DFT results

According to r2SCAN, a B substitutional on O in rhombohedral LaAlO₃ (remark: the spin is unsure) has an unpaired electron count at charge +5 of 0.0, an unpaired electron count at charge +3 of 0.0, an unpaired electron count at charge +2 of 1, an unpaired electron count at charge -1 of 2, an unpaired electron count at charge -2 of 1 and an unpaired electron count at charge -3 of 0.0.

At the r2SCAN with half a core hole level, an O atom (neighbours Ga at 1.96 Å (which has 4 O), In at 2.22 Å (5 O), In at 2.27 Å (5 O), In at 2.30 Å (6 O); 2.42 Å from the defect) at an O vacancy (charge +2; the missing O was bonded to 4 In; nearest metals In at 2.2 Å, In at 2.4 Å, In at 2.6 Å, Ga at 2.7 Å and In at 2.8 Å) in amorphous In-Ga-Zn oxide (In:Ga:Zn = 2:3:1) (1 eV broadening, energy scale calibrated to ZnO's measured peak) (remark: such values missed their lab check; a learned potential made the glass) shows an oxygen K-edge XAS onset (0.25 Mb cross-section threshold) of 531.90 eV, an E_centroid (O K-edge XAS, 528–548 eV) of 538.40 eV, an O K-edge XAS peak position (1st of 4 peaks) of 533.5 eV, a position of the 2nd of 4 oxygen K-edge absorption peaks of 537.4 eV, an O K-edge XANES peak position (peak 3 of 4) of 543.4 eV and a X-ray absorption peak energy Ep (O K edge, 4th of 4 peaks) of 546.8 eV.

At the RPBE on rescaled rev-vdW-DF2 geometries level, outward migration of atomic chlorine at the silicon-terminated (111) surface of NiSi₂ (initial state: most stable subsurface site down to 2.58 Å, final state: most stable surface site, 2.0 Cl atoms nm⁻²) (remark: not checked against measurements; a host atom moved far off its site; metastable, as a structure with a displaced host atom lies over 1 eV lower; a lower route may have been missed; the saddle leads to a state with a displaced host atom; not the effective barrier, as the route passes a lower minimum that would trap the atom) shows an energy of the saddle point relative to the starting site, without zero-point energy of 0.02 eV.

At the r2SCAN+rVV10 level, a top Fe atom (originally bonded to 5 Cl) carrying 2 hfac (the surface has 2 Cl fewer) on FeCl2(10-14) (1.50 nm² cell) shows a Bader atomic charge of Fe of 1.49 e, a Q_Bader(ligands, total) of -1.63 e, an outward shift of the Fe atom of 0.39 angstrom, a minimum Fe-surface bond length of 2.37 angstrom and a number of surface atoms still bonded to the Fe atom of 3.

According to r2SCAN+rVV10, the reaction O-H* + SiH2(NMe2)2 → O-SiH2(NMe2)* + HNMe2 (first ligand exchange) on (101) surface of α-cristobalite SiO₂ with 4.9 Q³ silanols per nm² (in-plane supercell area of 1.63 nm²) has a vacuum-referenced highest occupied level of the unreacted slab of -8.31 eV and a lowest unoccupied orbital energy of the unreacted slab on the vacuum scale of -1.60 eV.

According to HSE06, Os on Hf's site in monoclinic HfO2 [P21/c] (charge +1, spin 3/2, about C1 symmetry, nucleus: Hf with 7 O at 2.04 to 2.21 Å, 3.19 Å from the atom with the most spin) (remark: hardly checked against measurements for such a metal; the isotropic part lacks core polarization) has a ¹⁷⁷Hf isotropic hyperfine parameter a_iso of 10.4 MHz and a ¹⁷⁷Hf anisotropic hyperfine parameter b (A∥ = a + 2b) of 0.70 MHz.

At the ωB97M-V//r2SCAN+rVV10 level, the ligand transfer F* + SiHCl3 → Cl* + SiHFCl2, which hands Cl to a top Zn atom (originally bonded to 4 F and 1 O) on fluorinated (10-10) facet of wurtzite-phase ZnO carrying 11.9 F per square nanometre (surface area of 1.34 nm² per cell) (remark: not checked against measurements; the ligand ends on another atom; the surface is metastable, as it has a lower form) shows a ΔE from the most strongly bound state found to the isolated products of 0.55 eV.

At the r2SCAN level, NbAl3 [I4/mmm] (D022 structure, in tension along [101], other stresses relaxed) shows a lateral strain normal to both the tensile axis and [010] at 1% elongation of -0.1 %, a lateral strain normal to both the tensile axis and [010] at 2.5% elongation of -0.3 %, a lateral strain normal to both the tensile axis and [010] at 5% elongation of -0.5 %, a lateral strain normal to both the tensile axis and [010] at 7.5% elongation of -0.6 %, a lateral strain normal to both the tensile axis and [010] at 10% elongation of -0.8 % and a lateral strain normal to both the tensile axis and [010] at 12.5% elongation of -0.8 %.

According to B3LYP-D4/C-PCM, the first intermediate in the aqueous cleavage of the Zr-O bond of Zr(OSiH3)2(OH)-OSiH3 (a cluster model of a silicate of Zr) by HF (3 further explicit waters, etchant at 1 mol/L, a path on which the metal first binds the new group; at this point: with the bond whole and a new group other than water on the metal) has a r(Zr–O_leaving) of 2.076 angstrom, a Zr–F distance to the incoming group of 2.011 angstrom and an angle between the newly formed bond and the leaving-group bond of 161 degrees.

According to transition-state theory on r2SCAN+rVV10, the reaction N-SiH2(NEt2)* + NH2 → N-SiH(NH2)(NEt2)* + H (ligand's substitution by a radical; following N-H* + SiH2(NEt2)2 → N-SiH2(NEt2)* + HNEt2; the grafted Si is bonded to one NH of the surface) on beta-Si₃N₄ (0001) surface, 6.0 NH₂/nm² + 6.0 NH/nm² (A = 1.50 nm² per surface cell) (remark: not checked against measurements; a barrierless path may exist; a higher saddle may lie on the way; a lower path may exist; an electron probably moves on adsorption; the surface has already gained unpaired spins) has a base-10 logarithm of the rate constant (s⁻¹) at 100 °C, with the adsorbed state as the initial state of 5.6, a base-10 logarithm of the rate constant (s⁻¹) at 200 °C, with the adsorbed state as the initial state of 7.2, a base-10 logarithm of the rate constant (s⁻¹) at 300 °C, with the adsorbed state as the initial state of 8.3 and a base-10 logarithm of the rate constant (s⁻¹) at 400 °C, with the adsorbed state as the initial state of 9.0.

At the ωB97M-V//ωB97X-D3(BJ) level, the gas-phase dissociation AlCl2(iPr-amd)⁺ → AlCl2⁺ + iPr-amd (iPr-amd: N,N'-diisopropylacetamidinato) (remark: not checked against measurements) shows a dissociation energy (T = 0 K) of 5.18 eV.

At the r2SCAN with semicore states level, a Ga atom (bonded to 4 O at 1.84 to 1.86 Å) (the lower in coupling of 2 such) in amorphous Ga-Zn oxide (Ga:Zn = 2:1) (defect-free, quenched sample 3) (remark: such values missed their lab check; a learned potential made the glass) shows a nuclear quadrupole coupling constant C_Q of ⁷¹Ga of 6.3 MHz.

At the LDA level, Sr/Hf co-doped BaTiO₃ perovskite (1 Sr replacing Ba and 1 Hf replacing Ti per 8 f.u.) (one stress-free SQS supercell, R3m symmetry, apc ≤ bpc ≤ cpc) (remark: not checked against measurements; the cell is polar, so this may be a frozen ferroelectric's response; includes local shifts around the defects) shows an ionic polarisation using formal charges of 17.5 μC cm⁻².

According to r2SCAN, Zn substituted at the Ni position in non-crystalline Ni₅₀Ta₅₀ (site average) (remark: this method missed its lab check; a learned potential made the glass; only 2 sites gave a value; sites were chosen for an easy hop of the host's atom) has a ΔQ relative to Ni self-diffusion (ΔEm − Eb, vacancy mechanism, Eb > 0 for attraction) of 0.04 eV.

At the r2SCAN level, an In atom (bonded to 5 O; 2.48 Å from the defect) at an O vacancy holding one H (charge -1; as H on metal; the missing O was bonded to 4 In; nearest metals In at 1.7 Å, In at 2.4 Å, In at 2.4 Å, In at 2.8 Å and Zn at 3.4 Å) in a-In-Zn-O (cation ratio In:Zn = 5:1) (remark: such values missed their lab check, which had only other elements; a learned potential made the glass; metals trap two of the electrons, and in HSE06 such forms are almost never as stable as charge +1) shows an indium-115 quadrupolar coupling C_Q of 173 MHz and an asymmetry parameter η of the electric field gradient tensor of 0.39.

At the HSE06 on r2SCAN geometries level, an In atom (neighbours O at 2.11, 2.14, 2.20, 2.24 and 2.32 Å; H at 1.87 Å; nearest metal Ga at 3.02 Å; 1.87 Å from the defect) at an O vacancy with one H 2.5 Å away (charge 0; as H on metal; the missing O was bonded to 1 In and 3 Ga; the metals nearest to the vacant site are Ga at 1.8 Å, Ga at 2.0 Å, Ga at 2.3 Å, In at 2.6 Å and Ga at 3.2 Å) in amorphous In-Ga oxide (In:Ga = 1:2) (remark: not checked against measurements; a learned potential made the glass; this method's Ga and In couplings were 30 to 70% too small in two measured radicals; the isotropic part lacks core polarization; this form is never the stable one in HSE06) shows an A_iso(¹¹⁵In) of -54.8 MHz, a principal ¹¹⁵In hyperfine coupling constant of least magnitude of -49.5 MHz, an intermediate-magnitude principal value of the ¹¹⁵In hyperfine tensor of -56.9 MHz and a ¹¹⁵In A-tensor principal value (largest by absolute value) of -57.9 MHz.

According to r2SCAN-D4//ωB97X-D3(BJ), the gas-phase dissociative ionization e⁻ + CoEt(CO)4 → Co(CO)4 + C2H5⁺ + 2 e⁻ (remark: not checked against measurements; the double hybrid and the other functionals disagree) has a thermodynamic threshold (T = 0 K) of 9.84 eV.

At the r2SCAN ΔSCF on r2SCAN+rVV10 geometries level, a surface C atom (bonded to H and 3 Si; level with the adsorbate-free surface's top heavy atom) beside reacted EtOH (split into C2H5O (on Si) and H (on C)) on unterminated 4H-SiC(11-20) surface (areal coverage of 0.93 per square nanometer) (remark: other products may be lower) shows a binding energy Eb of the carbon 1s level with respect to the vacuum level of the surface without adsorbates (calibrated to one measured line) of 288.81 eV, a C 1s core-level shift with respect to the substrate line of 1.00 eV, a C 1s initial-state shift vs. the substrate line of 0.75 eV and a final-state term of ΔEB(C 1s) relative to the substrate peak of 0.25 eV.

According to HSE06 on r2SCAN+rVV10 geometries, monolayer HfS2 on a polar monolayer of CuInP2Se6 (√3×√3 on 1×1 cells, rotated by 30°, the polar layer strained to fit, the polar layer's dipole towards HfS2, which lies on its side with the Cu) (remark: not checked against measurements) has an E_VBM referred to the vacuum level above, at Γ after zone folding into the supercell BZ of -5.924 eV, a VBM weight on layer 1 from the bottom of 100 %, a VBM weight on layer 2 from the bottom of 0.00 %, a CBM energy w.r.t. the top-side vacuum level, at M of the supercell BZ of -4.935 eV, a contribution of layer 1 from the bottom to the conduction band minimum of 1 % and a contribution of layer 2 from the bottom to the conduction band minimum of 99 %.

According to PBEsol, the band of the O-C stretch of CH3 bonded to O (mixed with the C-C stretch of CH2 bonded to C and Si; 3 modes per cell) at the reacting site after the step Si-H* + Si(nPr)(OMe)3 → Si-Si(nPr)(OMe)2* + MeOH on Si(100)-(2×1), with one H on each dimer atom (1.2 nm² cell) (remark: not checked against measurements; the product may have lower forms) has a per-cell infrared absorption intensity for light polarized normal to the surface of 38 km/mol.

According to ωB97X-D3(BJ), the gas-phase reaction Hf(CH3O)(MeCp)2(CH3) + cyclo[OSiH2OSiH2] → Hf(OSiH2OSiH2(cyclo[C(CH3)CHCHCHCH]))(CH3O)(MeCp)(CH3) (second reactant: a molecular model of a siloxane ring of two Si; surface modeled: silica) has a bond length r(Hf–C) (reactant 1, reacting bond) of 2.50 angstrom, a Mayer bond order in reactant 1 of the Hf–C bond involved in the reaction of 1.63, a Hirshfeld charge of Hf in the first reactant of 0.56 e, a bond distance d(Si–O) (reactant 2, reacting bond) of 1.68 angstrom, a MBO(Si–O) for the reacting bond in the second reactant of 1.06 and a Hirshfeld charge q(Si) at the reaction centre of the second reactant of 0.5 e.

At the r2SCAN ΔSCF on r2SCAN+rVV10 geometries level, an O atom (in O2; bonded to O, and to Si of the surface) of reacted O3 (split into O2 (on Si) and H2NO (with NH2 from the slab, with no bond to the surface)) on a-Si₂N₂O carrying 1.7 NH₂, 3.4 OH and 3.4 NH groups per square nanometre (areal coverage of 0.85 per square nanometer) (remark: not checked against measurements; one small patch, and a learned potential made the glass; the surface is metastable, as it has a lower form; other products may be lower) shows an O 1s core-level shift with respect to O bound to another O in gaseous O₃ of -3.72 eV, an O 1s core-level shift in the initial-state approximation (referenced to O bonded to O in gas-phase O₃) of -1.70 eV and a final-state relaxation contribution to the O 1s chemical shift referenced to O bonded to O in the free O₃ molecule of -2.02 eV.

At the harmonic transition-state theory on optB88-vdW//rev-vdW-DF2 level, the reaction Ni(tmeda)Cl* + AlH(CH3)2Cl* → NiH(tmeda)Cl* + Al(CH3)2Cl* on Al-terminated NiAl(100) (tmeda: tetramethylethylenediamine) (remark: the same calculation in rev-vdW-DF2 missed its lab check on barriers; a bond is so stretched that an adsorbate may be little more than its pieces; the barrier may be far too high, as the path may not begin at the reactant's lowest pose; no saddle, as the path falls straight to the products) shows a base-10 logarithm of the per-site forward rate constant in s⁻¹ at 200 °C and unit coverages of 6.8, a base-10 logarithm of the per-site forward rate constant in s⁻¹ at 300 °C and unit coverages of 7.6 and a base-10 logarithm of the per-site forward rate constant in s⁻¹ at 400 °C and unit coverages of 8.3.

According to r2SCAN on HSE06 geometries, a defect pair of an Y substitutional on Zr and a La substitutional on Zr in ordered Hf₀.₅Zr₀.₅O₂ [Pc, #7] (polar orthorhombic phase, Hf and Zr in alternate (001) planes, charge -1, spin 1/2, about C1 symmetry, nucleus: Zr with 7 O at 2.05 to 2.21 Å, 3.11 Å from the atom with the most spin) (remark: this charge is never the stable one; the isotropic part is numerically unsure by about 3 MHz; the isotropic part lacks core polarization; in a test radical the isotropic part was over 25% off the all-electron value) has a ⁹¹Zr isotropic hyperfine coupling constant of 4.53 MHz.